Computed values

Q: What does PET-OMat-S (machine-learned potential) give for Pt_Ni in Heusler Ni2LiGe (sublattice concentration 1/16)?
A: The substitution energy is -0.34 eV.

Task: estimate the r2SCAN meta-GGA result for W substituting for Mo in Nb7Mo (space group I4/mmm) (1 in 4).
Answer: substitution energy 0.16 eV

Task: estimate the PET-OMat-S (machine-learned potential) result for Al substituting for Zn in NbPd5Zn (space group P4/mmm) (1 in 4).
Answer: substitution energy -1.15 eV

Task: estimate the BEEF-vdW result for Pt_Ni in nickel cobaltite (space group I41/amd) (sublattice concentration 1/4) (remark: doubtful: it includes the strain energy of another functional's geometry).
Answer: substitution energy 2.91 eV

Q: What does DFT (PBEsol) give for Mg_In (site 3 of 5) in Al2In5P7 (space group P1) (sublattice concentration 1/10)?
A: The substitution energy is 0.26 eV.

Task: estimate the PET-OMAD-S (machine-learned potential) result for P_S (site 7 of 10) in MoNbTa3S10 (space group Cm) (sublattice concentration 1/30) (remark: doubtful: it includes the strain energy of another functional's geometry).
Answer: substitution energy 2.03 eV

Task: estimate the DFT-LDA result for As_S (site 2 of 5) in Sn2Hf2S5Se3 (space group Pm) (sublattice concentration 1/10) (remark: doubtful: it includes the strain energy of another functional's geometry).
Answer: substitution energy 2.63 eV

Q: What does HSE06 hybrid DFT give for Si substituting for O (4-fold site) in post-perovskite MgGeO3 (space group Cmcm) (1 in 30)?
A: The substitution energy is 8.50 eV.

Task: estimate the DFT-LDA result for Te substituting for P in In4N2PAs (space group P3m1) (1 in 4) (remark: doubtful: it includes the strain energy of another functional's geometry).
Answer: substitution energy 0.64 eV

Task: estimate the MACE-MPA-0 (machine-learned potential) result for Li_Mg in Cu3Mg2Ge (space group P63/mmc) (sublattice concentration 1/12).
Answer: substitution energy -0.05 eV

Task: estimate the SevenNet-0 (machine-learned potential) result for Ge substituting for Ga (9-fold site) in CaCo2Ga3 (space group Cmcm) (1 in 12).
Answer: substitution energy -0.07 eV

Q: What does HSE06 hybrid DFT give for S_Br in Tl5Te2Br (space group I4/mcm) (sublattice concentration 1/4) (remark: doubtful: it includes the strain energy of another functional's geometry)?
A: The substitution energy is 1.68 eV.

Task: estimate the r2SCAN+rVV10 result for Au_Ni in NiMg2O4 (space group Imma) (sublattice concentration 1/8).
Answer: substitution energy 2.80 eV

Q: What does DFT (PBEsol) give for Hf_Sc in Al3ZnSc2 (space group R-3m) (sublattice concentration 1/8)?
A: The substitution energy is 0.22 eV.

Task: estimate the DFT (PBEsol) result for Ba substituting for Ca in Ca2SnO4 (space group Pbam) (1 in 8).
Answer: substitution energy 1.51 eV

Task: estimate the r2SCAN meta-GGA result for Na_Zr in Ag2Au2ZrScMg2 (space group P-4m2) (sublattice concentration 1/4).
Answer: substitution energy 0.77 eV

Q: What does r2SCAN meta-GGA give for Bi_Te in Mn3Cs2Te4 (space group Ibam) (sublattice concentration 1/16) (remark: not the ground state)?
A: The substitution energy is 1.99 eV.

Task: estimate the rVV10 result for Bi_Te (site 3 of 6) in Hg2MgTe3 (space group P3m1) (sublattice concentration 1/18) (remark: doubtful: it includes the strain energy of another functional's geometry).
Answer: substitution energy 1.33 eV

Task: estimate the DFT (PBEsol) result for Bi_Mo (site 3 of 3) in MoHfN2 (space group P312) (sublattice concentration 1/9).
Answer: substitution energy 5.29 eV

Q: What does N12 give for Pd_Au in Au2Ti (space group I4/mmm) (sublattice concentration 1/18) (remark: doubtful: it includes the strain energy of another functional's geometry)?
A: The substitution energy is -0.59 eV.

Q: What does DFT (PBEsol) give for Ge_As (site 2 of 2) in Nb4AsP3 (space group Pm) (sublattice concentration 1/4)?
A: The substitution energy is 0.99 eV.

Q: What does r2SCAN+D3(BJ) give for Bi_Se (site 2 of 6) in Zr3HfSe6Te2 (space group P3m1) (sublattice concentration 1/18)?
A: The substitution energy is 2.94 eV.

Task: estimate the PET-OMat-S (machine-learned potential) result for Li substituting for Al (next to 1 C and 3 N) in Al8C3N4 (space group R-3m) (1 in 24).
Answer: substitution energy 2.94 eV

Task: estimate the MACE-MPA-0 (machine-learned potential) result for Mn substituting for Cu (site 2 of 4) in Cu3In2GaSe6 (space group C2) (1 in 6).
Answer: substitution energy 0.10 eV